Calculated properties

1. reaction MoH2Cp2* + H* → MoHCp2* + H2* on Si-terminated tetragonal MoSi2(112) precovered with 7.3 H per nm², 1.65 nm² surface supercell: rev-vdW-DF2 Mo-H distance in the transition state (breaking bond) 2.11 Å, H-H distance in the transition state (forming bond) 0.89 Å, magnitude of the transition state's imaginary frequency (rigid slab) 182 cm-1, net Bader charge on the adsorbate in the transition state 0.21 e, zero-point correction to the forward barrier -0.05 eV